| compound | symmetry | method | result |
|---|---|---|---|
| Fe5Zn2B2 | Cmce | DFT-r2SCAN | states at the Fermi level per eV per atom of its element (Fe 3d) 0.63; states at the Fermi level per eV per atom of its element (Zn 3d) 0.015; states at the Fermi level per eV per atom of its element (B 2p) 0.14 |
| MnN | F-43m | DFT-r2SCAN | states at the Fermi level per eV per atom of its element (Mn 3d) 0.86; states at the Fermi level per eV per atom of its element (N 2p) 0.45 |
| Au3Ag4Mn | C2/m | DFT-r2SCAN | states at the Fermi level per eV per atom of its element (Mn 3d) 0.48; states at the Fermi level per eV per atom of its element (Ag 4d) 0.043; states at the Fermi level per eV per atom of its element (Au 5d) 0.090 |
| ZnAuNb4C2 | P-6m2 | DFT-r2SCAN | states at the Fermi level per eV per atom of its element (Nb 4d) 0.79; states at the Fermi level per eV per atom of its element (Au 5d) 0.20; states at the Fermi level per eV per atom of its element (Zn 3d) 0.021; states at the Fermi level per eV per atom of its element (C 2p) 0.094 |